First-principles data

[DFT (PBE)] TiSiC2 [P3m1]: harmonic average of the effective mass of holes over crystal directions = 0.607 mₑ
[DFT-LDA] Mg2PCl [P-6m2, no. 187] (remark: doubtful): harmonic average of the effective mass of holes over crystal directions = 0.554 mₑ
[DFT (PBEsol)] Sr4IBr7 [Cm, no. 8], lattice fixed to that of Ca4IBr7 (remark: doubtful): harmonic average of the effective mass of holes over crystal directions = 1.955 mₑ
[r2SCAN+rVV10] α-PbSnF4 [P4/nmm]: harmonic average of the effective mass of holes over crystal directions = 2.248 mₑ
[DFT-LDA] molybdenum disulphide (MoS2), isolated sheet, biaxial strain ε∥ = +3%: harmonic average of the effective mass of holes over crystal directions = 2.238 mₑ, strain energy per atom = 25.68 meV per atom, mean in-plane 2D stress (positive = tensile) = 4.829 N/m
[SCAN] TiZrSr2O6 [Fm-3m, no. 225], lattice fixed to that of Ba2ZrTiO6: harmonic average of the effective mass of holes over crystal directions = 1.308 mₑ
[r2SCAN meta-GGA] Al2Ga2InAs5 [Cm, no. 8]: harmonic average of the effective mass of holes over crystal directions = 0.183 mₑ
[r2SCAN+rVV10] NbTaNa2O6 [C2, no. 5]: harmonic average of the effective mass of holes over crystal directions = 2.540 mₑ
[r2SCAN meta-GGA] M'-type lutetium tantalate: harmonic average of the effective mass of holes over crystal directions = 1.973 mₑ
[PBE+D3(BJ)] Mo3WS3Se5 [P3m1, no. 156] (remark: doubtful: the gap is so narrow that the bands may be inverted): harmonic average of the effective mass of holes over crystal directions = 0.939 mₑ
[SCAN] ZrAl2PbO6 [R32, no. 155]: harmonic average of the effective mass of holes over crystal directions = 1.252 mₑ
[r2SCAN+rVV10] Sn3MgO4 [P4mm, no. 99] (remark: doubtful): harmonic average of the effective mass of holes over crystal directions = 0.925 mₑ
[PBE+D3(BJ)] WSSe [P-3m1, no. 164], (0001) biaxial strain, ε = -2% (remark: doubtful: the gap is so narrow that the bands may be inverted): harmonic average of the effective mass of holes over crystal directions = 1.219 mₑ
[DFT (PBEsol)] Pb2MgSSe2 [P-3m1, no. 164]: harmonic average of the effective mass of holes over crystal directions = 0.178 mₑ
[PW91] pyrargyrite (silver thioantimonite), (0001) biaxial strain, ε = -1.6%: harmonic average of the effective mass of holes over crystal directions = 0.451 mₑ
[r2SCAN meta-GGA] Ca4PBiO [I4mm, no. 107]: harmonic average of the effective mass of holes over crystal directions = 0.333 mₑ, GH = 38.34 GPa, Young's modulus E in the Hill approximation = 92.65 GPa, second-order elastic constant C11 = 112.5 GPa, second-order elastic constant C12 = 29.88 GPa
[DFT (PBE)] Sn2SSe3, isolated sheet: harmonic average of the effective mass of holes over crystal directions = 0.359 mₑ
[DFT (PBE)] BST50 (BaSrTi2O6) [R3m, no. 160]: harmonic average of the effective mass of holes over crystal directions = 1.374 mₑ
[DFT (PBE)] α-ferric phosphate (remark: not the ground state; doubtful): harmonic average of the effective mass of holes over crystal directions = 3.683 mₑ
[mBJ] Al2InSbAs2 [Imm2, no. 44] (remark: doubtful): harmonic average of the effective mass of holes over crystal directions = 0.208 mₑ
[r2SCAN meta-GGA] Na2ThF6 [P-62m]: harmonic average of the effective mass of holes over crystal directions = 2.538 mₑ, GH = 25.24 GPa, Young's modulus E in the Hill approximation = 66.38 GPa, second-order elastic constant C11 = 78.97 GPa, second-order elastic constant C12 = 46.99 GPa
[DFT-LDA] MoSSe [P-6m2, no. 187]: harmonic average of the effective mass of holes over crystal directions = 0.806 mₑ
[SCAN] PZT 50/50 (Pb2ZrTiO6) [I4mm, no. 107], (001) biaxial strain, ε = +1%: harmonic average of the effective mass of holes over crystal directions = 0.537 mₑ
[DFT (PBEsol)] Nb2Pd3Se8 [Pbam, no. 55] (remark: doubtful): harmonic average of the effective mass of holes over crystal directions = 0.813 mₑ
[DFT (PBEsol)] InGa4AlAs6 [P3m1], -1.5% uniaxial strain along [0001] (remark: doubtful: the gap is so narrow that the bands may be inverted): harmonic average of the effective mass of holes over crystal directions = 0.104 mₑ
[DFT (PBE)] KLiMn2O4 [Pmm2] (remark: doubtful): harmonic average of the effective mass of holes over crystal directions = 1.178 mₑ
[rVV10] WMo3Se8 [P-6m2]: harmonic average of the effective mass of holes over crystal directions = 1.037 mₑ
[DFT (PBE)] Zn3CdS2Te2 [Cmm2, no. 35], uniaxial strain ε = +0.5% along [001]: harmonic average of the effective mass of holes over crystal directions = 0.207 mₑ, strain energy per atom = 0.070 meV per atom, uniaxial stress σ (positive in tension) = 0.185 GPa
[DFT (PBEsol)] lithium calcium germanate (Li2CaGeO4) [I-42m, no. 121], -1.5% biaxial strain parallel to (001), zero out-of-plane strain: harmonic average of the effective mass of holes over crystal directions = 2.529 mₑ, strain energy per atom = 4.856 meV per atom, ⟨σ∥⟩ (tension positive) = -4.399 GPa
[PBE+D3(BJ)] Si5GeN8 [Cc], +6.75% shear strain between [001] and [010] (remark: doubtful): harmonic average of the effective mass of holes over crystal directions = 1.423 mₑ
[DFT (PBE)] NbAlPb2O6 [P4/mmm, no. 123]: harmonic average of the effective mass of holes over crystal directions = 0.433 mₑ
[DFT (PBE)] AlScYN3 [P3m1, no. 156]: harmonic average of the effective mass of holes over crystal directions = 0.430 mₑ